| Formula | Space group | Functional | Volume per atom [Å3/atom] |
|---|---|---|---|
| NaBiTe2 | P4/mmm | r2SCAN | 31.8 |